With one-shot HSE06 on r2SCAN+rVV10 orbitals and geometries, we obtain for an isolated HfO2(101) slab of 5 cation layers cleaved from the bulk polar orthorhombic Pmn21 phase (3.4 × 5.1 × 3.8 Å cell setting, bare surfaces identified by the as-cleaved polarization direction) (remark: not checked against measurements; the film left that phase as it relaxed, and what it became depends on the search; the k-mesh can miss a band edge) an ionization energy at the positive polar face of 8.25 eV, an IP (P⁻ surface) of 8.28 eV, an electron affinity (positive polarization face) of 2.81 eV, an E_ea (negatively polarised face) of 2.85 eV and a theoretical electronic band gap (counting any surface states) of 5.4 eV.

Calculations on a freestanding Hf0.5Zr0.5O2 membrane with (100) faces and 5 cation layers, derived from the centrosymmetric Pbcn polymorph (indexed with a = 4.9 Å, b = 5.7 Å, c = 5.2 Å, alternating Hf/Zr layers, no adsorbates) with one-shot HSE06 on r2SCAN+rVV10 orbitals and geometries (remark: this method missed its lab check; the k-mesh can miss a band edge) yield an ionisation energy I from bulk E_v (mean of top and bottom faces) of 8.68 eV.